First-principles data

r2SCAN+rVV10 predicts that the monoclinic AsSe2(001) surface (space group No. 5) has a surface energy of 0.17 J/m2. r2SCAN gives monoclinic intermetallic ErThCo (space group No. 11) a volume of 24.9 Å³/atom. r2SCAN gives La3Mg7Ir4 (space group C2/m) a volume of 21.6 Å³/atom. r2SCAN gives monoclinic SrLaZnRuO6 (space group No. 7) a density of 6.56 g/cm³, an energy above competing phases of -12 meV/atom and a cohesive energy of 5.44 eV/atom. r2SCAN+rVV10 gives cubic gallium aluminum phosphide Ga3AlP4 (space group No. 215) a bulk modulus of 90 GPa. r2SCAN+rVV10 predicts that CsNdMnS3 (space group Cmcm) has a free path beyond which half of the heat is carried at 300 K by the Boltzmann equation in r2SCAN of 11.3 nm and a share of the heat-carrying phonons' scattering that is by four-phonon collisions at 300 K by the Boltzmann equation in r2SCAN of 13.6 %. r2SCAN gives γ-TiH (space group No. 131) a volume of 9.9 Å³/atom. r2SCAN predicts that orthorhombic intermetallic ScFeAl (space group No. 63) has a mean ε2 of the transitions between bands from 800 to 2500 nm of 36.9, a mean absorption of a small sphere in water from 700 to 1350 nm of 5.7 μm² per μm³ and a mean absorption of a small sphere in water from 400 to 700 nm of 20.1 μm² per μm³. r2SCAN+U gives orthorhombic magnesium manganese oxide Mg3Mn2O7 (space group No. 36) a free path beyond which half of the heat is carried at 300 K by the Boltzmann equation in r2SCAN+U of 35.4 nm and a share of the heat-carrying phonons' scattering that is by four-phonon collisions at 300 K by the Boltzmann equation in r2SCAN+U of 13.6 %. r2SCAN gives the tetragonal Sc5CS4(310) surface (space group No. 87) a surface energy of 0.80 J/m2. GW (G₀W₀@HSE06) predicts that Mg2Ga2Te5 (space group P-3m1) (start: HSE06) has a theoretical band gap of 1.16 eV. r2SCAN+rVV10, from the elastic constants predicts that cubic scandium carbide Sc4C3 (space group No. 220) has a longitudinal sound speed of a polycrystal of 7.56 km/s, a shear sound speed of a polycrystal of 4.37 km/s and a Debye temperature from the elastic constants of 611 K. HSE06 predicts that orthorhombic sodium lead oxide Na2PbO2 (space group No. 60) has a theoretical least direct gap of 3.36 eV and a theoretical band gap with spin-orbit coupling of 3.30 eV. Boltzmann equation in r2SCAN+rVV10 predicts that orthorhombic KGe3As3 (space group No. 62) (temperature: 30) has a mean lattice thermal conductivity at 30 K by the Boltzmann equation in r2SCAN of 41.53 W/(m K), a lattice thermal conductivity in its worst direction at 30 K by the Boltzmann equation in r2SCAN of 6.77 W/(m K), a ratio of the best direction's lattice thermal conductivity to the worst's at 30 K by the Boltzmann equation in r2SCAN of 13.72, a mean width of the phonons, as a share of their frequency, at 30 K by the Boltzmann equation in r2SCAN of 0.06 % and a share of the lattice thermal conductivity that is tunnelling between modes at 30 K by the Boltzmann equation in r2SCAN of 0.04 %. r2SCAN predicts that orthorhombic intermetallic SrPdCu (space group No. 74) has a phonon-limited resistivity at 300 K along the best direction of 12.72 μΩ cm. HSEsol predicts that chalcopyrite CuBSe2 has a theoretical band gap of 2.26 eV.